crystal & case & functional & remark & result \\
\hline
a free-standing (001) film of 6 cation layers cut from polar orthorhombic (Pca21) HfO2 & polar axis c, with 1 × (O replaced by N on the positive face and O replaced by F on the negative face) per 26 Å² cell & PBEsol on r2SCAN+rVV10 geometries & not checked against measurements & surface energy γ (mean of both faces, relative to the crystal and free HF and NH3 and H2O at 0 K) 2.23 J/m2; energy relative to the bulk monoclinic (P21/c) phase and free HF and NH3 and H2O at 0 K 666.4 meV per cation; parent-crystal ΔE vs. bulk monoclinic (P21/c) 60.0 meV per cation; difference in vacuum energy level, positively poled face minus negatively poled face -0.35 eV \\
a free-standing (-111) film of 2 cation layers cut from monoclinic (P21/c) ZrO2 & with 4 × (O replaced by 2 F) on each face per 44 Å² cell & PBEsol on r2SCAN+rVV10 geometries & not checked against measurements; it may have no barrier to the lower form; only metastable & surface energy γ (mean of both faces, relative to the crystal and free HF and H2O at 0 K) -0.89 J/m2; formation energy relative to bulk monoclinic P21/c and gas-phase HF and H₂O at 0 K -614.1 meV per cation; reaction energy ΔEr of the pristine film with HF, releasing H₂O, per O replaced by 2 F (negative if favourable) -1.346 eV; abs(E_vac(top face) − E_vac(bottom face)) 0.05 eV \\
(100) slab in vacuum with 6 cation layers cleaved from bulk θ-Al₂O₃ (space group C2/m) & 2×1 slab with H₂O adsorbed on both sides, 1 per 33 Å² on each, indexed to a 11.8 × 2.9 × 5.6 Å cell & r2SCAN on r2SCAN+rVV10 geometries & the same calculation in r2SCAN+rVV10 missed its lab check & surface energy γ (mean of both faces, relative to the crystal and free H2O at 0 K) 0.46 J/m2; ΔE_ads per H₂O vs. the bare slab (exothermic if negative) -0.694 eV \\
free-standing (110) film of 3 cation layers cut from zinc blende (F-43m) ZnO & pristine surface, indexed using lattice parameters 4.5, 4.5 and 4.5 Å & HSE06 on r2SCAN+rVV10 geometries & not checked against measurements & surface energy γ (mean of both faces) 1.06 J/m2; energy above the bulk wurtzite phase (P63mc) 668.5 meV per cation; energy of the crystal that it was cut from relative to the bulk wurtzite (P63mc) phase 22.5 meV per cation; abs(E_vac(top face) − E_vac(bottom face)) 0.00 eV \\